First-principles data

At the DFT-PBEsol level, the Hg_Ag defect in bromargyrite (AgBr) (1 in 16) shows a unit-cell edge length a of 5.699 Å, an average nearest-neighbor distance at the 6-coordinate dopant site of 2.989 Å and a lattice volume change on a per-atom basis of 1.381 %. At the WC level, fluorite-type PtSn2(1 1 1) (7.4 Å film) shows a surface energy γ of 0.72 J m-2. According to DFT-r2SCAN, the In_Ge defect (site 2 of 2) in R8 Ge (1 in 32) (remark: doubtful: it includes the strain energy of another functional's geometry) has a ΔE_sub of 0.43 eV. According to DFT-PBE, rhombohedral MgZnGeSiO6 in R3, No. 146 has a V/N of 9.7 Å^3/atom. According to DFT-r2SCAN, the neutral Va_P defect (site 2 of 2) in orthorhombic Al5P2As2Sb in Imm2, No. 44 (30-atom cell) (remark: doubtful) has a total magnetic moment per cell of 1.009 Bohr magnetons. At the DFT-PBEsol level, rhombohedral KRb2Au3Sb2 in R-3m, No. 166 (remark: doubtful) shows a mean electronic dielectric constant ε_∞ of 9.630 and a zero-frequency electronic refractive index (directional average) of 3.103. At the DFT-r2SCAN level, orthorhombic W2Ta3 in Fmmm, No. 69 shows an average DOS within approximately ±0.4 eV of the Fermi level of 0.844 states/eV per atom. According to rSCAN, the Cu_Ni defect in ZrNiSn half-Heusler (25% Cu) (remark: doubtful) has a total magnetic moment per cell of 0.231 Bohr magnetons and a maximum spin magnetic moment on a single atom of 0.022 Bohr magnetons. At the MACE-MPA-0 (machine-learned potential) level, Y4HfZrSi2O14 in Cm shows an E_f of -3.48 eV/atom. According to PBE+D3(BJ), an isolated sheet of monoclinic NbMoS4 in Cm, No. 8 (2 layers) has an average distance from each atom to its closest neighbor of 2.418 Å, an out-of-plane distance between the outermost atoms of 9.035 Å and an average interlayer spacing of 5.886 Å. At the DFT (LDA) level, tetragonal Cs2TiBrICl4(1 0 0) in I4mm, No. 107 (7.4 Å film) shows a conduction band minimum below the vacuum level of 4.93 eV. According to HSE03, hexagonal In2GaAlO6 in P-6m2, No. 187 has a calculated largest spacing between adjacent energy levels near the Fermi level of 3.308 eV and a calculated occupied-unoccupied gap of 3.308 eV. At the DFT-PBE level, rhombohedral Zr3C2(0001) in R-3c, No. 167 (8.0 Å film) shows an average DOS within approximately ±0.4 eV of the Fermi level of 0.877 states/eV per atom. At the DFT-r2SCAN level, the Cl_O defect in rhombohedral Y2CO in R-3m, No. 166 (1 in 7) (remark: doubtful: the average over energy may be far from the value at the Fermi level itself, and can even change the other way) shows an average DOS within approximately ±0.4 eV of the Fermi level of 0.097 states/eV per atom. At the DFT-PBEsol level, triclinic TiV2MoO8 in P-1, No. 2 shows a net magnetization of 0.28 μB per atom. According to revPBE, 2H-ZnS(11-20) (7.7 Å film) has an E_vac − E_VBM of 6.15 eV. As measured, ZnS (phase not stated) has an ionisation energy of 7.6 eV. According to DFT (LDA), rhombohedral NiBr2 in R-3m, No. 166 has a maximum spin magnetic moment on a single atom of 1.304 Bohr magnetons. Experimentally, it has an ordered moment of 2 μB (CdCl2 type, for Ni). At the vdW-DF-cx level, orthorhombic Si2ZrTiO8 in Pmm2, No. 25 shows a V/N of 15.7 Å^3/atom. According to DFT-PBEsol, the (11-20) surface of SrCdZnAs2 in P3m1 (4.3 Å film) has an average distance from each atom to its closest neighbor of 2.626 Å, a slab thickness between the outermost nuclei of 2.576 Å and a shortest interatomic distance of 2.461 Å. At the DFT-r2SCAN level, HfZrTi2O8 in I-4 (remark: doubtful: it includes the strain energy of another functional's geometry) shows an E_f of -3.58 eV/atom. At the PW91 level, trigonal Fe2Ni(10-10) in P-3m1, No. 164 (16.8 Å film) shows a net magnetization of 1.90 μB per atom. At the DFT-PBEsol level, rhombohedral Ti4C3N(11-20) in R-3m, No. 166 (7.6 Å film) shows a surface energy γ of 3.74 J m-2. At the DFT-PBEsol level, Y2ScAlO6 in P-6m2 shows a unit-cell edge length a of 3.510 Å, a lattice parameter c of 11.73 Å, a mass density of 4.586 g/cc, an average distance from each atom to its closest neighbor of 2.009 Å and a shortest interatomic distance of 1.791 Å. At the DFT-PBE level, the neutral Cd_i defect in zincblende CdTe in F-43m, No. 216 (32-atom cell) shows a maximum displacement of a host atom from its unrelaxed position of 0.097 Å. According to DFT (LDA), monoclinic Ga2Al2SiO8(0 0 1) in C2/m, No. 12 (14.9 Å film) has a conduction band minimum below the vacuum level of 5.31 eV. According to DFT-PBE, AlB2-type ScB2(11-20) in P6/mmm, No. 191 (10.9 Å film) (remark: doubtful) has an average DOS within approximately ±0.2 eV of the Fermi level of 0.369 states/eV per atom. At the DFT-PBEsol level, KNaInAl in I-4m2 shows a calculated energy gap of 0.00 eV. According to HSE06@PBE, monoclinic SiGeN2O(1 0 0) in P21, No. 4 (19.1 Å film) has a calculated energy gap of 4.75 eV. At the PBE+D3 level, Zn2Al3 in Immm shows an E_f of 0.02 eV/atom. According to DFT-r2SCAN, rhombohedral La2FeAlO6 in R-3, No. 148 (remark: not the ground state; doubtful: it includes the strain energy of another functional's geometry) has an E_f of -3.17 eV/atom. At the HSE06@PBE level, rhombohedral InGaS2 in R3m, No. 160 shows a calculated lowest direct bandgap of 1.639 eV. At the DFT-PBE level, orthorhombic InGa3As4 in Amm2, No. 38 shows a mass density of 5.108 g/cc, an average distance from each atom to its closest neighbor of 2.519 Å, a unit-cell edge length a of 4.150 Å, a b-axis lattice constant of 8.312 Å, a lattice parameter c of 11.76 Å and a mean nearest-neighbour (NN) distance of arsenic for a coordination number of 4 of 2.545 Å.